At the PBEsol level, a tantalum atom occupying a zirconium lattice site in a sheet of SnZrHfSe6 (1 in 4) shows a substitution energy of 1.56 eV.
According to SevenNet-0 (machine-learned potential), a gallium atom occupying a silicon lattice site in InCuSiSe4 (space group No. 82) (1 in 5) has a substitution energy of -0.21 eV.
At the PET-MAD-S 1.6 (machine-learned potential) level, an antimony atom occupying a lead lattice site (site 3 of 5) in SnPb5S2Te4 (space group No. 6) (1 in 10) shows a substitution energy of 1.43 eV.
At the MS1 level, an osmium atom occupying a ruthenium lattice site in Sn7Ru3 (space group No. 229) (1 in 12) (remark: doubtful: it includes the strain energy of another functional's geometry) shows a substitution energy of 0.85 eV.
At the r²SCAN level, a germanium atom occupying a gallium lattice site in GaAuNi2 (space group No. 123) (1 in 8) shows a substitution energy of 0.52 eV.
According to optB88-vdW, a niobium atom occupying a titanium lattice site in Al4Ni2CoTi (space group No. 123) (1 in 4) (remark: doubtful: it includes the strain energy of another functional's geometry) has a substitution energy of 0.46 eV.
At the rVV10 level, a tin atom occupying a titanium lattice site in 1T-TiS2 (1 in 9) shows a substitution energy of 3.53 eV.
According to r2SCAN-L, a lutetium atom occupying a lanthanum lattice site in CuIr4La2P3 (space group No. 115) (1 in 6) (remark: doubtful: it includes the strain energy of another functional's geometry) has a substitution energy of 0.56 eV.
At the HSE06 level, P substituting for N in Zr6CN (space group P-31c) (1 in 4) shows a substitution energy of 1.29 eV.
At the HSE06 level, a zinc atom occupying a platinum lattice site in Pd5PtLa2 (space group No. 55) (1 in 4) shows a substitution energy of 0.59 eV.
According to r²SCAN, P substituting for Si (site 2 of 2) in Ge4Si (space group Cm) (1 in 6) has a substitution energy of 0.68 eV.
At the PBEsol level, a hydrogen atom occupying an oxygen lattice site in zircon-type VGdO4 (1 in 24) shows a substitution energy of 4.82 eV.
At the PBEsol level, a rubidium atom occupying a potassium lattice site in Sr2NaKCl6 (space group No. 146) (1 in 4) shows a substitution energy of 0.04 eV.
At the N12 level, P substituting for S (next to 1 Cu and 3 In) in CuInS2 (space group R3m) (1 in 14) shows a substitution energy of 0.26 eV.
At the MS-B86bl level, an antimony atom occupying a tin lattice site (8-fold site) in Sn3Rh5 (space group No. 65) (1 in 12) (remark: doubtful: it includes the strain energy of another functional's geometry) shows a substitution energy of 0.12 eV.
At the r²SCAN level, Zr substituting for Ca in CaNi3Al2 (space group P6/mmm) (1 in 6) shows a substitution energy of -0.23 eV.
According to BLYP, an yttrium atom occupying a strontium lattice site (site 1 of 2) in Bi2Sr2O7 (space group No. 74) (1 in 8) (remark: doubtful: it includes the strain energy of another functional's geometry) has a substitution energy of -3.09 eV.
At the vdW-DF level, Al substituting for In in InFeB2O6 (space group R-3) (1 in 4) (remark: not the ground state; doubtful: it includes the strain energy of another functional's geometry) shows a substitution energy of -3.18 eV.
At the HSE06 level, a hafnium atom occupying a scandium lattice site in GaAgSc (space group No. 194) (1 in 12) shows a substitution energy of 0.68 eV.
According to vdW-DF2, a lutetium atom occupying a tungsten lattice site in 2H-WS2 (1 in 8) has a substitution energy of 0.08 eV.
At the r²SCAN level, an iron atom occupying a copper lattice site in wurtz-stannite CdCu2SiS4 (1 in 8) shows a substitution energy of 0.80 eV.
At the r2SCAN+rVV10 level, a lead atom occupying a silver lattice site in chalcopyrite-type FeAgS2 (1 in 16) shows a substitution energy of 0.00 eV.
According to PET-OMAD-S (machine-learned potential), Si substituting for In (site 2 of 2) in ScIn2GaN4 (space group R3m) (1 in 8) has a substitution energy of -1.22 eV.
At the r²SCAN level, Sn substituting for Al in VNi2Al (space group Fm-3m) (1 in 8) shows a substitution energy of 1.12 eV.